Computed values

| formula | case | method | remark | ΔE_mix vs. isostructural 2D InSb3Se3Te3 and 2D InSb3S3Te3 [meV/atom] |
|---|---|---|---|---|
| InSb3Se2STe3 | two-dimensional (2D) nanosheet | revPBE | doubtful: it includes the strain energy of another functional's geometry | 2.459 |